DFT results

Within harmonic transition-state theory on rev-vdW-DF2, the decomposition of chemisorbed or physisorbed SiF₂I₂ to surface-bound SiFI₂ and F on Si/Ti-terminated Ti₅Si₃(0001) (remark: this method missed its lab check on barriers; the program warned about an electronic state; the barrier may be too low, as DFT didn't follow the whole path; it probably has a faster way to split) is found to have a log10 of the backward rate constant in s⁻¹ (300 °C, per site at unit coverages) of -2.8 and a log10 of the reaction probability per collision from the gas (300 °C) of 0.0.
HCl* → Cl* + H* on Si-terminated tetragonal WSi<sub>2</sub>(112) with 7.2 preadsorbed N atoms per nm² (1.24 nm² of surface per periodic cell) was studied in harmonic transition-state theory on optB88-vdW//rev-vdW-DF2 (remark: the same calculation in rev-vdW-DF2 missed its lab check on clean surfaces' barriers; the surface itself rearranges; the saddle has no imaginary mode on a rigid slab), where its log10 of the backward rate constant in s⁻¹ (300 °C, per site at unit coverages) equals -3.9.
the elementary step SiH<sub>3</sub>SiH* → SiH<sub>3</sub>* + SiH* over (Ni,Si)-terminated NiSi(010) indexed with b < a < c was studied in harmonic transition-state theory on RPBE//rev-vdW-DF2 (remark: a pose with a barely broken bond is lower; the saddle has no imaginary mode on a rigid slab; the saddle is mainly another motion than the bond's breaking), where its log10 of the backward rate constant in s⁻¹ (300 °C, per site at unit coverages) equals 7.7.
Within harmonic transition-state theory on r2SCAN+rVV10//rev-vdW-DF2, Cl<sub>2</sub>* → 2 Cl* on the Si-terminated (111) surface of NiSi<sub>2</sub> (remark: the same calculation in rev-vdW-DF2 missed its lab check on barriers; no saddle, as the path falls straight to the products; a reactant or product has no intact minimum) is found to have a log10 of the backward rate constant in s⁻¹ (300 °C, per site at unit coverages) of -25.8.
the dissociation step *CH<sub>2</sub>C → *CH<sub>2</sub> + *C on the (110) facet of CoAl terminated by both Al and Co was studied in harmonic transition-state theory on RPBE//rev-vdW-DF2, where its log10 of the backward rate constant in s⁻¹ (300 °C, per site at unit coverages) equals 1.1.
the reaction SiH2Cl2* → SiH2Cl* + Cl* on Si-terminated Mo3Si(110) precovered with 3.7 PF3 per nm² (1.35 nm² cell) was studied in harmonic transition-state theory on rev-vdW-DF2 (remark: this method missed its lab check on clean surfaces' barriers; the layer rearranges into a higher form than its reference, and a lower one may exist), where its log10 of the backward rate constant in s⁻¹ (300 °C, per site at unit coverages) equals 6.6 and its log10 of the reaction probability per collision from the gas (300 °C, if the layer doesn't block it) equals -1.8.
the surface step H<sub>2</sub>O* + I* → HI* + OH* on the Al/Cu-terminated (001) surface of η2-CuAl, indexed with b < c < a was studied in harmonic transition-state theory on optB88-vdW//rev-vdW-DF2 (remark: the same calculation in rev-vdW-DF2 missed its lab check on barriers), where its log10 of the backward rate constant in s⁻¹ (300 °C, per site at unit coverages) equals 11.8.
Within harmonic transition-state theory on r2SCAN+rVV10//rev-vdW-DF2, Al(CH<sub>3</sub>)<sub>3</sub>F* → Al(CH<sub>3</sub>)<sub>3</sub>* + F* on Al/Ru-terminated RuAl(110) (remark: the same calculation in rev-vdW-DF2 missed its lab check on barriers; only an estimate, as no saddle converged; the slab's lower magnetic state isn't used) is found to have a log10 of the backward rate constant in s⁻¹ (300 °C, per site at unit coverages) of 9.2.